{"compound": "monoclinic HfScSe3", "space_group": "C2/m", "method": "r2SCAN", "absorption cross section per particle volume (C_abs/V) for a small sphere immersed in water, 400 to 700 nm [μm²/μm³]": 7.1, "absorption cross section per particle volume (C_abs/V) for a small sphere immersed in water, 700 to 1350 nm [μm²/μm³]": 15}
{"compound": "Y2CoPdAl4", "space_group": "Amm2", "method": "r2SCAN", "absorption cross section per particle volume (C_abs/V) for a small sphere immersed in water, 400 to 700 nm [μm²/μm³]": 18, "absorption cross section per particle volume (C_abs/V) for a small sphere immersed in water, 700 to 1350 nm [μm²/μm³]": 5.6}